First-principles data

DFT-r2SCAN gives TlMnF3 (thallium manganese fluoride) [#221] (+2.25% axial strain along [001] at fixed cross-section) a magnetization M of 0.0 μB/atom.

RPBE gives Li3FeN2 (lithium iron nitride) [#72] (at p = 8 GPa) a magnetization M of 0.2 μB/atom.

PBE+U predicts that V4PbO8 [#12] has a magnetization M of 0.2 μB/atom.

PBE+U gives GdAu3Al7 [#167] a magnetization M of 0.0 μB/atom.